Crystal & Space group & Case & Theory & Remark & Result \\
\hline
free-standing 2H-phase MoS$_{2}$ monolayer with one S atom replaced by NH & - & - & dielectric-dependent range-separated hybrid r²SCAN & - & ground-state charge for electron chemical potential at midgap 0.00 e; sole stable charge state 0.00 e \\
tungsten disilicide (WSi$_{2}$) & I4/mmm, #139 & isolated [110] nanowire with a diameter of 0.82 nm, made, periodic W$_{6}$Si$_{12}$ cell of 18 atoms, current parallel to the wire, at 300 K & PBEsol + non-self-consistent spin-orbit coupling on rescaled r²SCAN geometries & not checked against measurements; partly reconstructed from the ideal cut & Sharvin conductance at a Fermi-level offset of -0.2 eV 3.50 G₀; Sharvin conductance at a Fermi-level offset of -0.1 eV 2.17 G₀; Sharvin conductance at a Fermi-level offset of +0.1 eV 3.24 G₀; Sharvin conductance at a Fermi-level offset of +0.2 eV 4.41 G₀ \\
tantalum nitride (TaN) & P$\bar{6}$2m, #189 & Cl$_{i}$ defect, a further low-energy defect structure, host N dislodged to an off-lattice position by Cl taking its site, 5 Ta and 6 N around the Cl atom, which lies 0.16 Å from the closest ideal N site & r²SCAN+rVV10 on rescaled r²SCAN geometries & not checked against measurements; the small cell strains the interstitial, raising its energy & energy relative to the most stable r2SCAN site (Cl with 5 Ta and 3 N neighbors, host N displaced off the lattice sites) excluding zero-point energy 0.09 eV \\
the first transition state in the aqueous oxidation of the Si-C bond of SiF3-CH3 (a cluster model of a low-k organosilicate) by peracetic acid & - & 3 further explicit waters, etchant at 1 mol/L, multistep oxidation; at this point: 2 Si-O bonds form and H transfer & ωB97M-V/SMD//B3LYP-D4 & - & Wiberg bond index of the Si–C bond to the leaving group 0.80; partial charge on the central Si from IAO population analysis 1.92 e; net atomic charge of the leaving C from IAO population analysis -0.95 e \\
CHCF adsorbed on the Ir (111) facet & - & - & optB88-vdW//rev-vdW-DF2 & the same calculation in rev-vdW-DF2 missed its lab check on binding energies & Gibbs adsorption energy within the harmonic approximation at 200 °C and 10 Pa -2.28 eV; Gibbs adsorption energy within the harmonic approximation at 300 °C and 10 Pa -2.01 eV; Gibbs adsorption energy within the harmonic approximation at 400 °C and 10 Pa -1.74 eV \\
alpha-arsenic telluride & - & P$_{Te}$ defect, 4i lattice site, nearest-neighbour shell of 3 As atoms, mean separation 2.80 Å & DD-RSH-CAM & - & distance between P and its nearest neighbor As in the -1 charge state 2.38 angstrom; magnitude of the P displacement from its lattice site for defect charge -1 0.28 angstrom \\
am-InGaZnO$_{4}$ & - & Zn atom (bonded to 4 O; 3.46 Å from the defect) at an O vacancy (charge +2; the missing O was bonded to 2 Ga and 1 Zn; nearest metals Ga at 2.3 Å, Zn at 2.4 Å, Ga at 2.4 Å, Ga at 3.1 Å and In at 3.5 Å) & LAK on r²SCAN geometries & such values missed their lab check; a learned potential made the glass & ⁶⁷Zn quadrupole coupling constant (C_Q) 20.4 MHz \\
single N-for-O substitution in an amorphous oxide with cation composition In:Ga:Zn = 3:2:1 & - & in place of an O atom that had three In nearest neighbors at 2.08, 2.13 and 2.27 Å & hybrid DFT (HSE06) & a learned potential made the glass; not checked against measurements, and a related check on crystals missed; a single hole may be bound too weakly; one site in one model & defect correlation energy U_eff -0.48 eV \\
(101)-oriented α-cristobalite SiO$_{2}$ with 4.9 single surface silanol groups per square nanometer & - & etch step (*CH2)(*O)2SiF + HF(g) + HF(g) → (*CH2)(*O)SiF2 + *OH + HF(g) (HF breaking the Si-O back bond, with a second HF as the proton's relay; CH2 in place of one of the site's O neighbours), 1.63 nm² surface cell & HSE06-D3(BJ)//r²SCAN+rVV10 & not checked against measurements & total adsorption energy of the two co-adsorbed reactants (negative for exothermic adsorption) -1.27 eV; net energy change from isolated reactants to isolated products 0.23 eV; reaction energy from separated reactants to separated products at the most favorable site found -0.30 eV; reaction energy ΔE$_{r}$ (free reactants to adsorbed products, desorption excluded) -0.28 eV \\
pristine molybdenum (110) surface & - & one impact of a neutral 5 eV F atom, at normal incidence, aiming point 0.1 Å from the highest Mo atom, line of incidence 0.10 Å from surface Mo and 1.47 Å from Mo at a depth of 2.1 Å, substrate at 0 K & r²SCAN molecular dynamics & the total energy wasn't well conserved; one trajectory, not a mean & maximum recoil energy E$_{r}$,max of Mo slab atoms 3.48 eV \\
hydroxylated α-Al$_{2}$O$_{3}$(0001) surface with 15.3 bridging OH groups per nm² & - & surface O atom (bonded to 2 Al, and to Zr of the adsorbate; level with the adsorbate-free surface's top heavy atom; one of 2 alike) beside the adsorbed product of the step O-H* + O-ZrCl3* → (O)2ZrCl2* + HCl (earlier: ZrCl4 binds at O-H and loses Cl as HCl), θ = 0.73 nm⁻² & HSE06 ΔSCF on r²SCAN+rVV10 geometries & its lab check passed, but had no case like this; the product may have lower forms & oxygen 1s ionisation energy referred to the adsorbate-free surface's vacuum level after calibration against a single measured line 534.10 eV; O 1s chemical shift referenced to the substrate's own O 1s line -0.06 eV \\
the gas-phase reaction GeMe2 → GeMe + Me & - & - & r²SCAN-D4//PBE0-D3(BJ) & a structure keeps a stray imaginary mode & BDE at 298 K 248.3 kJ mol⁻¹ \\
gallium nitride (GaN) & - & Co$_{Ga}$ defect, charge 0, spin 2, about Cs symmetry, nucleus: Ga with 4 N at 1.94 to 1.96 Å, 3.18 Å from the atom with the most spin, mean of 2 alike & DD-PBE0 on HSE06 geometries & the isotropic part lacks core polarization & ⁶⁹Ga isotropic hyperfine coupling -0.83 MHz; b(⁶⁹Ga) (axial hf term, A∥ = a + 2b) 0.99 MHz \\
otherwise H-covered Si(001)-2×1, with one As atom just under the site & - & reaction Cl* + H* → HCl(g) (recombinative desorption) at neighbouring atoms of two dimers in one row (Si-Cl and Si-H), 2.36 nm² cell & rev-vdW-DF2//r²SCAN+rVV10 & not checked against measurements & net reaction energy to the desorbed, separated products 2.03 eV; ΔE$_{rxn}$ (adsorbed products, before desorption) 1.77 eV; desorption energy of the gas-phase product 0.26 eV \\
pristine (100) face of TiN & - & ordered monolayer of the carboxylic acid C9H18O2 (R-COOH → RCOO* + ½ H2, R = octyl), Γ = 4.48 molecules nm⁻², 2/cell & optB88-vdW on rev-vdW-DF2 geometries & not checked against measurements; noisy by about 0.05 eV & work function of the unfunctionalized surface 3.18 eV \\
added Rh atom in a-W$_{50}$Si$_{20}$N$_{30}$ & - & atom relaxed after insertion at the largest voids, unweighted mean over sites & DFT (r2SCAN) & a learned potential made the glass & electrons lost by Rh at its resting site (Bader analysis) -0.67 e; Bader atomic volume of Rh in the relaxed resting position 16.2 Å^3; local magnetic moment of Rh in the relaxed position 0.0 Bohr magnetons; d$_{NN}$ of Rh at its relaxed site 2.21 angstrom \\